Q: What does HSE06 give for tetragonal Cs4ThO4 (space group P42/nmc)?
A: The calculated electronic band gap is 3.78 eV.

Task: estimate the HSE06 result for LiAgTe (space group Pnma).
Answer: calculated electronic band gap 1.33 eV

Task: estimate the r2SCAN result for rhombohedral Zr3NbN4 (space group R-3m).
Answer: calculated electronic band gap 0.00 eV

Task: estimate the HSE06 result for tetragonal KZnBN2 (space group P4/mmm).
Answer: calculated electronic band gap 2.97 eV